Simulation summary

B20 RhSn was studied in DFT-r2SCAN, where its density equals 10.75 g/cm^3, its E_compound − E_competing phases equals 27 meV per atom, its cohesive energy equals 4.81 eV/atom and its density of states at the Fermi energy equals 0.22 per eV per atom.
3R-AgAlO2 was studied in DFT-r2SCAN, where its density equals 6.30 g/cm^3, its E_compound − E_competing phases equals -59 meV per atom and its cohesive energy equals 5.21 eV/atom.
Measurements on MoAl12 (Im-3) find a density of 3.28 g/cm³ (pycnometric). MoAl12 (Im-3, No. 204) was studied in DFT-r2SCAN, where its density equals 3.26 g/cm^3, its E_compound − E_competing phases equals 15 meV per atom, its cohesive energy equals 3.86 eV/atom and its density of states at the Fermi energy equals 0.27 per eV per atom.
When Re3B (Cmcm) is measured, the density is 19.4 g/cm³. Within DFT-PBEsol, Re3B (C2/m) is found to have a density of 19.31 g/cm^3 and a density of states at the Fermi energy of 0.53 per eV per atom.
Rh5AuGa4 (P4/mmm, No. 123) was studied in DFT-PBEsol, where its density equals 11.90 g/cm^3 and its density of states at the Fermi energy equals 0.32 per eV per atom.
Within DFT-r2SCAN, K2SrBr3Cl (C2, No. 5) is found to have a density of 3.34 g/cm^3, an E_compound − E_competing phases of 36 meV per atom and a cohesive energy of 3.49 eV/atom.
Ba3LaBi2 (Immm, No. 71) was studied in DFT-PBE, where its density equals 6.24 g/cm^3, its E_compound − E_competing phases equals 74 meV per atom, its cohesive energy equals 3.24 eV/atom and its density of states at the Fermi energy equals 1.02 per eV per atom.
Experimentally, K2S (Fm-3m) has a density of 1.805 g/cm³ (C1 (antifluorite)) and a cohesive energy of 2.89 eV per atom (heats of formation). antifluorite K2S was studied in DFT-r2SCAN, where its density equals 1.80 g/cm^3, its E_compound − E_competing phases equals -188 meV per atom and its cohesive energy equals 2.82 eV/atom.
Within DFT-r2SCAN, ThPt2 (Fd-3m) is found to have a density of 17.41 g/cm^3, an E_compound − E_competing phases of 272 meV per atom, a cohesive energy of 6.80 eV/atom and a density of states at the Fermi energy of 0.87 per eV per atom.
Ba3Ca2LaSi3 (Pmmn, No. 59) was studied in DFT-PBE, where its density equals 3.85 g/cm^3, its cohesive energy equals 3.45 eV/atom and its density of states at the Fermi energy equals 0.64 per eV per atom.
Within DFT-r2SCAN, PbLa2S3F2 (P4/nmm) is found to have a density of 6.11 g/cm^3, an E_compound − E_competing phases of 18 meV per atom and a cohesive energy of 5.40 eV/atom.
Sc2Ni2SnSb (P-4m2, No. 115) was studied in DFT-r2SCAN, where its density equals 6.54 g/cm^3, its E_compound − E_competing phases equals -4 meV per atom, its cohesive energy equals 4.68 eV/atom and its density of states at the Fermi energy equals 0.61 per eV per atom.
ScPtZn (Pnma, No. 62) was studied in DFT-r2SCAN, where its density equals 9.82 g/cm^3, its E_compound − E_competing phases equals 25 meV per atom, its cohesive energy equals 4.72 eV/atom and its density of states at the Fermi energy equals 0.44 per eV per atom.
Mg2PdAg (P4/mmm, No. 123) was studied in r²SCAN+rVV10, where its density equals 6.55 g/cm^3, its E_compound − E_competing phases equals 1 meV per atom, its cohesive energy equals 3.26 eV/atom and its density of states at the Fermi energy equals 0.32 per eV per atom.
Cs3Rh2I9 (P-3m1) was studied in r²SCAN+rVV10, where its density equals 5.47 g/cm^3, its E_compound − E_competing phases equals 66 meV per atom and its cohesive energy equals 2.84 eV/atom.
Measurements on SrAu2Ge2 (I4/mmm) find a density of 9.89 g/cm³ (ThCr2Si2 type, X-ray density, X-ray diffraction). SrAu2Ge2 (I4/mmm, No. 139) was studied in DFT-PBE, where its density equals 9.40 g/cm^3, its E_compound − E_competing phases equals -31 meV per atom, its cohesive energy equals 3.53 eV/atom and its density of states at the Fermi energy equals 0.33 per eV per atom.
DyCo2NiB2 (Cmmm) was studied in DFT-r2SCAN, where its density equals 9.24 g/cm^3, its E_compound − E_competing phases equals 21 meV per atom and its density of states at the Fermi energy equals 0.21 per eV per atom.
glaserite-type K3Na(SeO4)2 was studied in DFT-r2SCAN, where its density equals 3.20 g/cm^3, its E_compound − E_competing phases equals -6 meV per atom and its cohesive energy equals 3.78 eV/atom.
BaSrTi2O6 (R3m, No. 160) was studied in DFT-r2SCAN, where its density equals 5.54 g/cm^3, its E_compound − E_competing phases equals 9 meV per atom and its cohesive energy equals 6.45 eV/atom.
NaThPb4 (P4/mmm, No. 123) was studied in r²SCAN+rVV10, where its density equals 10.59 g/cm^3, its cohesive energy equals 3.62 eV/atom and its density of states at the Fermi energy equals 0.558 per eV per atom.
ZrGeTe3 (R3m, No. 160) was studied in r²SCAN+rVV10, where its density equals 6.16 g/cm^3, its E_compound − E_competing phases equals 29 meV per atom, its cohesive energy equals 4.16 eV/atom and its density of states at the Fermi energy equals 0.26 per eV per atom.
Dy5Pd2Pt (Cmcm, No. 63) was studied in DFT-r2SCAN, where its density equals 10.66 g/cm^3, its E_compound − E_competing phases equals 41 meV per atom and its density of states at the Fermi energy equals 0.81 per eV per atom.
Experimentally, AlAsO4 (alarsite, P3121) has a density of 3.32 g/cm³. Within DFT-r2SCAN, AlAsO4 (Cmmm, No. 65) is found to have a density of 5.13 g/cm^3, an E_compound − E_competing phases of 10 meV per atom and a cohesive energy of 5.14 eV/atom.
TcCoAl4 (F222, No. 22) was studied in DFT-r2SCAN, where its density equals 5.45 g/cm^3, its E_compound − E_competing phases equals 42 meV per atom and its cohesive energy equals 4.69 eV/atom.
Within r²SCAN+rVV10, NaRh2ZnSb (I4/mmm, No. 139) is found to have a density of 7.68 g/cm^3, a cohesive energy of 3.89 eV/atom and a density of states at the Fermi energy of 0.59 per eV per atom.
LuIr3 (Pm-3m, No. 221) was studied in DFT-PBE, where its density equals 19.24 g/cm^3, its E_compound − E_competing phases equals 128 meV per atom, its cohesive energy equals 7.01 eV/atom and its density of states at the Fermi energy equals 1.22 per eV per atom.
RbSiHSe (P21/m) was studied in r²SCAN+rVV10, where its density equals 3.25 g/cm^3, its E_compound − E_competing phases equals 45 meV per atom and its cohesive energy equals 3.35 eV/atom.
Ta4VC5 (I4/m, No. 87) was studied in DFT-r2SCAN, where its density equals 12.81 g/cm^3, its E_compound − E_competing phases equals 21 meV per atom and its density of states at the Fermi energy equals 0.34 per eV per atom.
Ba2UO5 (Pnma, No. 62) was studied in DFT-r2SCAN, where its density equals 7.00 g/cm^3, its E_compound − E_competing phases equals 44 meV per atom and its cohesive energy equals 6.30 eV/atom.
CsBi3F10 (Fm-3m) was studied in DFT-r2SCAN, where its density equals 7.11 g/cm^3, its E_compound − E_competing phases equals -13 meV per atom and its cohesive energy equals 3.86 eV/atom.
BaRu2Ge2 (Fddd, No. 70) was studied in DFT-PBE, where its density equals 7.33 g/cm^3, its E_compound − E_competing phases equals -103 meV per atom, its cohesive energy equals 5.03 eV/atom and its density of states at the Fermi energy equals 0.30 per eV per atom.
Within r²SCAN+rVV10, ThNi (Cmcm, No. 63) is found to have a density of 11.38 g/cm^3, an E_compound − E_competing phases of 7 meV per atom, a cohesive energy of 6.00 eV/atom and a density of states at the Fermi energy of 0.70 per eV per atom.